DFT results

Q: What does r2SCAN with HSE06 band edges give for Sr on Ag's site in AgMgVO4 (Pnma) (in equilibrium with the phases into which the crystal would decompose) (remark: further charges may be stable)?
A: The formation energy E$_f$ of the defect with charge +1 for a Fermi level at the top of the valence band is -0.43 eV and the formation energy E$_f$ of the defect with charge 0 for a Fermi level at the top of the valence band is 2.19 eV.

Task: estimate the r2SCAN with HSE06 band edges result for an As dopant on a P site in black zinc diphosphide (4e site, x = 0.38, y = 0.57, z = 0.72, in the growth limit that most favours the defect).
Answer: formation energy E$_f$ of the defect with charge 0 for a Fermi level at the top of the valence band 0.07 eV and formation energy E$_f$ of the defect with charge -2 for a Fermi level at the top of the valence band 3.68 eV

Q: What does r2SCAN with HSE06 band edges give for Ho on the Ta site in M-type holmium tantalate (under the most favorable growth conditions for the defect) (remark: further charges may be stable)?
A: The formation energy E$_f$ of the defect with charge 0 for a Fermi level at the top of the valence band is 4.10 eV, the formation energy E$_f$ of the defect with charge -1 for a Fermi level at the top of the valence band is 4.31 eV and the formation energy E$_f$ of the defect with charge -2 for a Fermi level at the top of the valence band is 5.90 eV.

Q: What does r2SCAN with HSE06 band edges give for a F vacancy in orthorhombic AuBaSF (Cmme) (under the most favorable growth conditions for the defect)?
A: The formation energy E$_f$ of the defect with charge +1 for a Fermi level at the top of the valence band is 0.66 eV.